First-principles data

crystal; symmetry; case; method; remark; result
A-lanthanum oxide; -; N-Si pair (N_O–Si_La), in its lowest form at each charge; r²SCAN; "its two charges lie on unlike sites or axes; not checked against measurements"; "transition level above valence band (0/-2) 4.06 eV; pressure coefficient of the transition level's height above the valence band (0/-2) 30 meV/GPa; pressure coefficient of the transition level's depth below the conduction band (0/-2) -28 meV/GPa"
HfZrO4; Pc; Ga on Hf's site next to a vacancy of O, on the O site with 2 Hf + 1 Zr neighbours at a mean 2.11 Å, net spin 1 μB at charge +2 and 0 μB at charge +1; DD-r2SCAN; the host itself traps this carrier about as well; "transition level above valence band (+2/+1) 0.94 eV; transition level below conduction band (+2/+1) 5.39 eV"
InAl3As4; P-43m; Mg substituting for In (Mg_In), an ordered alloy; r2SCAN with HSE06 band edges + a hydrogenic model with r2SCAN's band mass; this method missed its lab check; "transition level above valence band (0/-1) 0.09 eV; transition level below conduction band (0/-1) 2.06 eV"
monoclinic ZrO2; P21/c; In on Zr's site; DD-RSH-CAM; this method missed its lab check; "transition level above valence band (+1/-1) 1.64 eV; transition level below conduction band (+1/-1) 4.69 eV"
zinc-blende GeSi; F-43m; Nb on Si's site; HSE06; "less sure for a partly filled d or f shell; a charge may not be stable"; transition level above valence band (+1/0) 0.10 eV
wurtzite AlN; P63mc; Ca on Al's site next to a vacancy of Al, net spin 1 μB at charge -1 and 2 μB at charge -2, in a metastable form at charge -2; HISS; "the pair isn't bound at some charges; this method missed its lab check"; "transition level above valence band (-1/-2) 4.72 eV; transition level below conduction band (-1/-2) 1.90 eV"
anatase titanium dioxide; I41/amd; vacancy on the Ti sublattice (V_Ti), net spin 2 μB at charge 0 and 1 μB at charge -1, in a metastable form at charge -1; HSE06; one charge is never the lowest (negative U); "transition level above valence band (0/-1) 2.19 eV; transition level below conduction band (0/-1) 1.48 eV"
monoclinic arsenic triselenide; -; Ge substituting for Se (Ge_Se), on the 4e site with 2 As neighbours at a mean 2.43 Å; HSE06; a charge may not be stable; "transition level above valence band (+4/+2) 0.02 eV; transition level below conduction band (+4/+2) 2.01 eV"